Calculated properties

We ran PBEsol+D3(BJ) on Ba2 O5 Sb2 [P2₁/c] ((001) in-plane biaxial strain of +2%, no out-of-plane cell relaxation) (remark: doubtful) and found that its reciprocal of the direction-averaged inverse hole effective mass is 1.355 m₀.
When α-Ga₂O₃ (under biaxial strain of +1.6% in the (0001) plane) is calculated with r2SCAN+D3(BJ), the reciprocal of the direction-averaged inverse hole effective mass is 1.587 m₀.
When cubic Na₂WO₄ (-3% uniaxial strain parallel to [111]) is calculated with GGA-PBEsol, the reciprocal of the direction-averaged inverse hole effective mass is 4.237 m₀, the strain energy is 2.736 meV/atom and the stress along the uniaxial loading direction (positive for tension) is -2.153 GPa.
We ran GLLB-SC on TaVO5 [P21/m] and found that its reciprocal of the direction-averaged inverse hole effective mass is 2.841 m₀.
When Al2 Ga1 In1 O6 [R3] (-1.5% uniaxial strain parallel to [112̄0]) is calculated with LDA (remark: doubtful), the reciprocal of the direction-averaged inverse hole effective mass is 1.586 m₀.
We ran GGA-PBEsol on Al3 As3 Ga2 P2 [R3m] (+2% uniaxial strain parallel to [11̄00]) and found that its reciprocal of the direction-averaged inverse hole effective mass is 0.214 m₀, its strain energy is 3.043 meV/atom and its stress along the uniaxial loading direction (positive for tension) is 2.297 GPa.
When defect chalcopyrite CdIn₂Te₄ [I4̄] is calculated with GGA-PBE, the reciprocal of the direction-averaged inverse hole effective mass is 0.184 m₀.
We ran GFN1-xTB (tight binding) on Mo1 S8 W3 [Imm2] and found that its reciprocal of the direction-averaged inverse hole effective mass is 0.753 m₀.
When CdS [P63mc] (-0.5% biaxial strain in the (10-10) plane) is calculated with GLLB-SC, the reciprocal of the direction-averaged inverse hole effective mass is 0.413 m₀. As measured, unstrained CdS (wurtzite, zincblende) has a hole mass of 0.8 m_e (300 K).
We ran GGA-PBEsol on RbMg4ScAs4 [P2/m] (+2% biaxial strain in the (001) plane) and found that its reciprocal of the direction-averaged inverse hole effective mass is 0.219 m₀, its strain energy is 5.454 meV/atom and its average in-plane stress (tensile positive) is 1.846 GPa.
We ran LDA on Br1 Cl3 K4 [Pmmm] (under biaxial strain of +1.2% in the (010) plane) and found that its reciprocal of the direction-averaged inverse hole effective mass is 0.931 m₀, its strain energy is 0.997 meV/atom and its average in-plane stress (tensile positive) is 0.575 GPa.
We ran SCAN on cristobalite-type GeO₂ [P4₁2₁2] and found that its reciprocal of the direction-averaged inverse hole effective mass is 2.598 m₀.